{"compound": "NbAu2", "space_group": "P6/mmm", "system": "at 12 GPa", "method": "MS-PBEl", "near-Fermi-level density of states (DOS, window half-width ≈ 0.2 eV) [states/eV per atom]": 0.283, "avg. Fermi velocity vF [10⁵ m/s]": 7.078}
{"compound": "Ti5Pt3", "space_group": "Cmmm", "method": "optB88-vdW", "near-Fermi-level density of states (DOS, window half-width ≈ 0.2 eV) [states/eV per atom]": 1.397}
{"compound": "InGaBi2", "space_group": "Pmm2", "method": "PBEsol+D3(BJ)", "near-Fermi-level density of states (DOS, window half-width ≈ 0.2 eV) [states/eV per atom]": 0.470}
{"compound": "Pt₅Au", "space_group": "P4/mmm, No. 123", "system": "P = 15 GPa", "method": "PBEsol", "near-Fermi-level density of states (DOS, window half-width ≈ 0.2 eV) [states/eV per atom]": 1.396}
{"compound": "Ca₂FeO₃", "space_group": "Immm, No. 71", "method": "r²SCAN+SOC", "near-Fermi-level density of states (DOS, window half-width ≈ 0.2 eV) [states/eV per atom]": 0.253, "largest orbital moment magnitude on any atom [Bohr magnetons]": 0.041}
{"compound": "Ti₄WRu₃", "space_group": "P4/mmm, No. 123", "method": "LDA+SOC", "near-Fermi-level density of states (DOS, window half-width ≈ 0.2 eV) [states/eV per atom]": 0.565}
{"compound": "MgGa₃", "space_group": "Pm-3m, No. 221", "method": "AM05", "near-Fermi-level density of states (DOS, window half-width ≈ 0.2 eV) [states/eV per atom]": 0.355}
{"compound": "Cu2PS4", "space_group": "I-42m", "system": "-1.2% biaxial strain in the (001) plane", "method": "r²SCAN+D3(BJ)-ATM", "near-Fermi-level density of states (DOS, window half-width ≈ 0.2 eV) [states/eV per atom]": 0.856, "elastic strain energy [meV per atom]": 0.339, "average in-plane stress (tensile positive) [GPa]": -0.268}
{"compound": "LaNiSi2", "space_group": "R3m", "method": "r²SCAN+rVV10", "near-Fermi-level density of states (DOS, window half-width ≈ 0.2 eV) [states/eV per atom]": 0.467, "avg. Fermi velocity vF [10⁵ m/s]": 4.133}
{"compound": "Zr₂S", "space_group": "P-3m1, No. 164", "method": "mBEEF", "near-Fermi-level density of states (DOS, window half-width ≈ 0.2 eV) [states/eV per atom]": 0.353, "avg. Fermi velocity vF [10⁵ m/s]": 3.998}
{"compound": "ZrAl3-type Pd₃In", "space_group": "I4/mmm, No. 139", "system": "biaxially strained by -1% in the (100) plane", "method": "HSE06", "near-Fermi-level density of states (DOS, window half-width ≈ 0.2 eV) [states/eV per atom]": 0.128, "elastic strain energy [meV per atom]": 2.014, "average in-plane stress (tensile positive) [GPa]": -2.045}
{"compound": "ScNbC₂", "space_group": "R-3m, No. 166", "method": "HSE06", "near-Fermi-level density of states (DOS, window half-width ≈ 0.2 eV) [states/eV per atom]": 0.106}
{"compound": "Ti₃Cu₂Pd", "space_group": "P4/mmm, No. 123", "method": "vdW-DF-cx", "near-Fermi-level density of states (DOS, window half-width ≈ 0.2 eV) [states/eV per atom]": 1.329}
{"compound": "NbW₃CN₃", "space_group": "P-6m2, No. 187", "method": "WC", "near-Fermi-level density of states (DOS, window half-width ≈ 0.2 eV) [states/eV per atom]": 0.349}
{"compound": "PbGe₇", "space_group": "I-42m, No. 121", "method": "GFN1-xTB (tight binding)", "near-Fermi-level density of states (DOS, window half-width ≈ 0.2 eV) [states/eV per atom]": 0.040, "Hill shear modulus [GPa]": 28.59, "Hill Young's modulus EH [GPa]": 74.81, "C11 [GPa]": 95.32, "C12 [GPa]": 49.80, "C13 [GPa]": 50.48}
{"compound": "NbPd2", "space_group": "Immm", "system": "at 4 GPa", "method": "HSE06", "near-Fermi-level density of states (DOS, window half-width ≈ 0.2 eV) [states/eV per atom]": 0.476, "avg. Fermi velocity vF [10⁵ m/s]": 6.906}
{"compound": "V₂Ir₃Ga", "space_group": "P4/mmm, No. 123", "method": "WC", "near-Fermi-level density of states (DOS, window half-width ≈ 0.2 eV) [states/eV per atom]": 0.812}
{"compound": "TiVRuC", "space_group": "P-3m1, No. 164", "method": "r²SCAN", "near-Fermi-level density of states (DOS, window half-width ≈ 0.2 eV) [states/eV per atom]": 0.659}
{"compound": "TaRhNiCu", "space_group": "I-4m2", "method": "PBEsol+SOC", "near-Fermi-level density of states (DOS, window half-width ≈ 0.2 eV) [states/eV per atom]": 0.458}
{"compound": "Gd₂MnFe₂", "space_group": "Immm, No. 71", "system": "P = 5 GPa", "method": "PBEsol", "near-Fermi-level density of states (DOS, window half-width ≈ 0.2 eV) [states/eV per atom]": 1.053, "near-EF spin polarization [%]": 1.47, "highest spin moment of any atom [Bohr magnetons]": 7.085}
{"compound": "CaNiLiGa", "space_group": "R3m, No. 160", "method": "LDA", "near-Fermi-level density of states (DOS, window half-width ≈ 0.2 eV) [states/eV per atom]": 0.631}
{"compound": "PdAg₂", "space_group": "P-3m1, No. 164", "method": "PBEsol", "near-Fermi-level density of states (DOS, window half-width ≈ 0.2 eV) [states/eV per atom]": 0.393}
{"compound": "In₂Al₂NSb₃", "space_group": "Pmm2, No. 25", "method": "r²SCAN+SOC", "near-Fermi-level density of states (DOS, window half-width ≈ 0.2 eV) [states/eV per atom]": 0.126}
{"compound": "TaNb₂CN₂", "space_group": "Amm2, No. 38", "method": "HSE06", "near-Fermi-level density of states (DOS, window half-width ≈ 0.2 eV) [states/eV per atom]": 0.380}